First-principles data

Compound; Case; Functional; Remark; Excess stress per surface in the direction of the 5.27 Å cell edge (positive values tensile) [N/m]; Excess stress per surface transverse to the 5.27 Å cell edge (positive values tensile) [N/m]; Unsigned excess shear stress τ per film face along the cell's 5.27 Å side [N/m]
freestanding ZrO2 membrane with (011) faces and 8 cation layers, derived from the polar oIII polymorph (Pca2_1); polar axis c, with 3 NH3 taken up on each face per 38 Å² cell; r²SCAN+rVV10; "not checked against measurements; includes the effect of the field from its faces' net charge; it may have no barrier to the lower form; only metastable"; -1.68; -1.09; 0.16